Task: estimate the DFT-PBEsol result for the 180° polarization domain wall on (112̄0) in wurtzite-structure CdSe (IDB in the armchair configuration) (remark: not checked against measurements).
Answer: domain wall energy density 108.4 mJ/m², areal energy barrier for rigid domain-wall motion by one step 99.1 mJ/m² and ΔP across the domain wall 98.5 μC cm⁻²

Q: What does r2SCAN + T-matrix and Boltzmann transport give for a Fe_C center in 4H-SiC (4H, C k site, charge state +2, 2 unpaired electrons, off-site Fe, free-carrier scattering neglected, directionally averaged) (remark: this method missed its lab check on dopants that give free carriers; the defect's scattering is probably a little low; leaves out scattering by the defect's spin or reorientation; may not be converged in the phonon mesh)?
A: The defect density threshold for 10% suppression of κph at T = 300 K is 1.8e+18 cm⁻³ and the defect density threshold for 50% suppression of κph at T = 300 K is 3.9e+19 cm⁻³.

Q: What does rev-vdW-DF2 give for CH₄ on Al/Sc-terminated Al₃Sc(111)?
A: The adsorption-induced change in zero-point energy is 0.02 eV, the Bader net charge Q_ads is -0.06 e, the ΔΦ (after minus before adsorption) at one adsorbate per 1.16 nm² is -0.21 eV and the highest unscaled harmonic adsorbate frequency ω_max is 3066 1/cm.

Q: What does HSE06 ΔSCF on r2SCAN geometries give for an In atom (neighbours O at 2.11, 2.18, 2.18, 2.27 and 2.38 Å; H at 1.76 Å; nearest metal Zn at 2.98 Å; 1.76 Å from the defect) at interstitial H (charge -1; as H on metal; nearest metals In at 1.8 Å, Ga at 2.0 Å, Ga at 2.6 Å, Zn at 2.8 Å and In at 3.4 Å) in In-Ga-Zn oxide (amorphous, 5:1:3 metal atomic ratio) (remark: not checked against measurements; a learned potential made the glass; usually not the lowest form at this charge; without the cell's charged background, about 0.2 eV higher per unit of positive charge)?
A: The In 3d core-level binding energy shift relative to the In average in the defect-free film is -0.36 eV.